Simulation summary

[r2SCAN] amorphous InGaZnO4 of low density (5.24 g/cm³), O atom (bonded to 2 In and 1 Ga; 3.72 Å from the defect) at interstitial H (charge -1; as H on metal; nearest metals In at 1.8 Å, In at 1.9 Å, Zn at 2.6 Å, Ga at 2.8 Å and In at 3.4 Å) (remark: not checked against measurements; a learned potential made the glass; usually not the lowest form at this charge; includes a lasting rearrangement of the glass; without the cell's charged background, about 0.2 eV higher per unit of positive charge; with the core hole its sign may differ): initial-state ΔBE(O 1s) vs. the O mean in the defect-free film = 0.36 eV, ΔE_B(O 1s, initial state) with respect to the same site in the defect-free cell = 0.12 eV